Calculated properties

| crystal | space group | case | theory | remark | result | measured |
|---|---|---|---|---|---|---|
| MgCoB | P4/nmm | - | PET-OMat-S (machine-learned potential) | without LO-TO splitting | top zone-centre optical mode 526 cm^-1 | - |
| Hf2N | I41/amd | - | optPBE-vdW | - | electronic DOS in a window of about ±0.2 eV centered on the Fermi energy 0.453 states/eV per atom; relative total energy (P$\bar{3}$m1 phase taken as zero) 26.47 meV per atom | - |
| hexagonal scandium zirconium tin nitride (ScZrSnN) | P$\bar{6}$m2 | - | SevenNet-0 (machine-learned potential) | - | VRH shear modulus G 40.69 GPa; Young's modulus E in the Hill approximation 110.9 GPa; elastic tensor component C$_{11}$ 195.7 GPa; elastic tensor component C$_{12}$ 109.6 GPa; elastic tensor component C$_{13}$ 111.8 GPa; elastic tensor component C$_{33}$ 161.6 GPa | - |
| monoclinic scandium tantalum carbide (Sc$_{2}$TaC$_{2}$) | C2/c | - | MACE-MPA-0 (machine-learned potential) | without LO-TO splitting | top zone-centre optical mode 646 cm^-1 | - |
| tetragonal CaMg$_{5}$N$_{2}$Bi$_{2}$ | I4/mmm | - | DFT (LDA) | - | theoretical band-gap energy 0.33 eV | - |
| tetragonal copper manganese indium telluride (CuMn$_{2}$InTe$_{4}$) | I$\bar{4}$2m | - | TASK | - | theoretical E$_{g}$ (direct) 1.703 eV | - |
| tetragonal ordered Mg$_{0.5}$Cd$_{0.5}$SnP$_{2}$ | I$\bar{4}$ | - | PET-OMAD-S (machine-learned potential) | - | bulk modulus B$_{0}$ 59 GPa | - |
| YScAl2N4 | P4/mmm | - | PET-OMat-S (machine-learned potential) | - | lowest zone-centre optic mode frequency (negative when imaginary) -236.5 cm^-1 | - |
| tetragonal ordered YAs$_{0.2}$Sb$_{0.8}$ | I4/mmm | - | DFT (PBEsol) | - | V/N 27.7 Å^3/atom | - |
| Hg4S2SeTe | C2/m | on the lattice of Pb4S2SeTe | DFT (PBEsol) | doubtful: a control may not isolate what it is meant to, or may not be quite as described | electronic DOS in a window of about ±0.2 eV centered on the Fermi energy 0.355 states/eV per atom | - |
| rhombohedral ScSr$_{2}$SbO$_{6}$ | R$\bar{3}$ | - | hybrid DFT (HSE06) | - | elastic tensor component C$_{44}$ -155.8 GPa | - |
| triclinic calcium lead gallium oxide (Ca$_{3}$PbGa$_{4}$O$_{10}$) | P1 | - | MACE-MPA-0+D3(BJ) (machine-learned potential) | - | VRH shear modulus G 54.53 GPa; Young's modulus E in the Hill approximation 142.9 GPa; largest normal-mode wavenumber at the simulation cell's Brillouin-zone center 685.4 cm^-1; excess enthalpy over a mechanical mixture of Ima2 Ca$_{2}$Ga$_{2}$O$_{5}$ and Ima2 Pb$_{2}$Ga$_{2}$O$_{5}$ 2.088 meV per atom; Voigt-Reuss-Hill Poisson ratio ν$_{VRH}$ 0.311; longitudinal wave velocity of the polycrystalline aggregate 5.971 km/s | - |
| orthorhombic zirconium copper phosphide (Zr$_{2}$CuP) | Amm2 | - | DFT (r2SCAN) | - | V/N 17.1 Å^3/atom | - |
| monoclinic gallium chloride (GaCl) | C2/m | - | rVV10 | doubtful: it relaxed to a cell whose proportions differ from the given one's by over 8% | V/N 27.4 Å^3/atom | - |
| monoclinic ZnSr$_{2}$NAs | P2$_{1}$/m | - | DFT (r2SCAN) | - | theoretical E$_{g}$ (direct) 1.265 eV | - |
| rhombohedral ordered Zn$_{0.2}$Cd$_{0.8}$S$_{0.4}$Se$_{0.6}$ | R3m | -1% biaxial strain parallel to (0001) | r²SCAN+rVV10 | - | V/N 25.5 Å^3/atom | - |
| trigonal silver copper fluoride (AgCuF$_{6}$) | P312 | shear strain of +2.4% between the [11$\bar{2}$0] and [1$\bar{1}$00] directions | r²SCAN+D4 | - | max. atomic spin moment m$_{s}$ 1.060 μ_B; strain energy 0.618 meV per atom; stress in shear 0.748 GPa | - |
| HfTi2NbN4 | Pmm2 | on the lattice of HfZr2NbN4 | DFT (PBEsol) | - | electronic DOS in a window of about ±0.2 eV centered on the Fermi energy 0.482 states/eV per atom | - |
| monoclinic TaW$_{2}$Ru intermetallic | Pm | - | r²SCAN+SOC | - | heat of formation 0.01 eV/atom | - |
| orthorhombic V$_{4}$FeMo$_{3}$ intermetallic | Fmmm | - | DFT (r2SCAN) | - | ρ 8.303 g/cc; average nearest-neighbor distance 2.579 angstrom; length of lattice vector a 6.025 angstrom; b 8.371 angstrom; lattice constant c 8.683 angstrom; average distance from the Fe site to its 8 nearest neighbors 2.610 angstrom | - |
| monoclinic Nb$_{5}$Hf intermetallic | C2/m | - | DFT (r2SCAN) | - | lowest zone-centre optic mode frequency (negative when imaginary) 89.16 cm^-1 | - |
| EuGe2-type BaSi$_{2}$ | - | shear strain of +5.4% between the [0001] and [1$\bar{1}$00] directions | hybrid DFT (HSE06) | - | theoretical band-gap energy 0.00 eV | unstrained BaSi2 (phase not stated): band gap = 1.3 eV (indirect, approximate) |
| tetragonal SnCdGe$_{2}$As$_{4}$ | I$\bar{4}$ | - | DFT (PBEsol) | - | ρ 5.328 g/cc; average nearest-neighbor distance 2.540 angstrom; length of lattice vector a 6.232 angstrom; lattice constant c 10.85 angstrom; Cd–neighbour distance averaged over the 4 closest atoms 2.684 angstrom; Sn–neighbour distance averaged over the 4 closest atoms 2.694 angstrom | - |
| orthorhombic ordered Al$_{0.75}$Ga$_{0.25}$P$_{0.5}$As$_{0.5}$ | Amm2 | -0.8% uniaxial deformation along [100] | r²SCAN+D3(BJ) | - | lowest zone-centre optic mode frequency (negative when imaginary) 79.41 cm^-1; direction-averaged optical dielectric constant 8.307; long-wavelength index of refraction (isotropic average) 2.882 | - |
| cubic strontium cadmium oxide (SrCd$_{3}$O$_{4}$) | Pm$\bar{3}$m | - | MACE-MPA-0 (machine-learned potential) | - | V/N 14.6 Å^3/atom | - |
| tetragonal CoNiIn$_{2}$ intermetallic | P4/mmm | - | PET-OMat-S (machine-learned potential) | - | VRH shear modulus G 38.42 GPa; Young's modulus E in the Hill approximation 103.7 GPa; elastic tensor component C$_{11}$ 138.5 GPa; elastic tensor component C$_{12}$ 101.8 GPa; elastic tensor component C$_{13}$ 103.6 GPa; elastic tensor component C$_{33}$ 140.4 GPa | - |
| β1-Cu3Al | Fm-3m | +2% uniaxial strain along [001], other dimensions held | PET-OMAD-S (machine-learned potential) | - | strain energy 1.931 meV per atom; uniaxial stress (tension positive) 2.522 GPa | - |
| CuAl5 | C2/m | - | DFT (r2SCAN) | - | ρ 3.630 g/cc; average nearest-neighbor distance 2.741 angstrom; length of lattice vector a 4.785 angstrom; b 8.331 angstrom; lattice constant c 4.825 angstrom; interaxial angle β in the conventional cell 109.3 degrees | - |
| orthorhombic W$_{2}$AuPd$_{3}$ intermetallic | Pmm2 | - | DFT (r2SCAN) | - | heat of formation 0.07 eV/atom | - |
| In4GaP4Sb | Imm2 | - | DFT (PBEsol) | - | bulk modulus B$_{0}$ 63 GPa | - |
| Pt3Cu | Cmmm | - | SOGGA | - | heat of formation -0.11 eV/atom | - |
| tetragonal CaGa$_{3}$Al$_{4}$ intermetallic | P4/mmm | - | r²SCAN+D4 | - | V/N 19.2 Å^3/atom | - |